With PBEsol (partly with r²SCAN force constants) + T-matrix and Boltzmann transport, we obtain for Ru on Si's site in 3C-SiC (F-43m) (neutral, 1e20 defects/cm³) (remark: the same calculation in r2SCAN missed its lab check; from a small supercell, whose images affect the defect strongly) an average rate of phonon scattering by defects at 2 THz of 0.92 ns⁻¹, an average rate of phonon scattering by defects at 3 THz of 14 ns⁻¹, an average rate of phonon scattering by defects at 4 THz of 530 ns⁻¹, an average rate of phonon scattering by defects at 6 THz of 63 ns⁻¹, an average rate of phonon scattering by defects at 8 THz of 78 ns⁻¹ and an average rate of phonon scattering by defects at 12 THz of 84 ns⁻¹.
With PBEsol (partly with r²SCAN force constants) + T-matrix and Boltzmann transport, we obtain for Be on Ga's site in beta-Ga2O3 (C2/m) (tetrahedral Ga site, charge -1, no free-carrier scattering, 1e20 defects/cm³) (remark: the same calculation in r2SCAN missed its lab check on dopants that give free carriers; the defect's scattering is probably a little low; the change in the bonds probably reaches beyond the atoms calculated) an average rate of phonon scattering by defects at 1.5 THz of 0.58 ns⁻¹, an average rate of phonon scattering by defects at 2 THz of 2.7 ns⁻¹, an average rate of phonon scattering by defects at 3 THz of 11 ns⁻¹, an average rate of phonon scattering by defects at 4 THz of 43 ns⁻¹ and an average rate of phonon scattering by defects at 6 THz of 83 ns⁻¹.